Computed values

Compound; Symmetry; Functional; Remark; Result
MgCuAs; P4/nmm; DFT-r2SCAN; the crystal is unstable; negative of the reaction energy (−ΔEr) with solid S 2.16 eV per S atom
Co2FeB; No. 62; DFT-r2SCAN; the crystal is unstable; negative of the reaction energy (−ΔEr) with solid S 0.99 eV per S atom
Ga2Co5Fe; No. 123; DFT-r2SCAN; -; "negative of the reaction energy (−ΔEr) with solid S 1.15 eV per S atom; first-step mass gain due to S uptake 6.5 %"
Ga2Co5Mn; No. 139; DFT-r2SCAN; the crystal is unstable; negative of the reaction energy (−ΔEr) with solid S 1.87 eV per S atom